diamond cubic silicon (Fd3̄m), complex formed by an oxygen interstitial and nitrogen on a lattice site, charge +1, Cs symmetry, atom: the defect's O, with 2 Si as neighbours
functional: r2SCAN
bond angle Si-O-Si: 154 degrees